Crystal	Symmetry	Method	Result
Y6SeS5	C2/m	r²SCAN	Bader volume averaged over Y sites 15.5 Å^3; Bader volume averaged over Se sites 30.7 Å^3; Bader volume averaged over S sites 27.2 Å^3
C36H24Cl4N2O8	P-1	r2SCAN+rVV10	Bader volume averaged over C sites 9.7 Å^3; Bader volume averaged over H sites 5.1 Å^3; Bader volume averaged over O sites 17.4 Å^3; Bader volume averaged over N sites 13.5 Å^3; Bader volume averaged over Cl sites 28.6 Å^3
CoNi3P2	Ibam	r²SCAN	Bader volume averaged over Co sites 9.2 Å^3; Bader volume averaged over Ni sites 10.2 Å^3; Bader volume averaged over P sites 13.2 Å^3
Hf2ZrV9	R-3m	r²SCAN	Bader volume averaged over Hf sites 16.8 Å^3; Bader volume averaged over Zr sites 15.9 Å^3; Bader volume averaged over V sites 16.1 Å^3
Ra2GeTe2Se2	P21/m	r2SCAN+rVV10	Bader volume averaged over Ra sites 32.2 Å^3; Bader volume averaged over Ge sites 17.1 Å^3; Bader volume averaged over Te sites 49.2 Å^3; Bader volume averaged over Se sites 35.1 Å^3
FeNi4Zn	C2/m	r²SCAN	Bader volume averaged over Fe sites 10.4 Å^3; Bader volume averaged over Ni sites 11.3 Å^3; Bader volume averaged over Zn sites 10.8 Å^3
Pa2S5	C2/c	r²SCAN	Bader volume averaged over Pa sites 18.1 Å^3; Bader volume averaged over S sites 23.6 Å^3
ScMgCu10	Pmmm	r²SCAN	Bader volume averaged over Sc sites 11.7 Å^3; Bader volume averaged over Mg sites 6.7 Å^3; Bader volume averaged over Cu sites 14.5 Å^3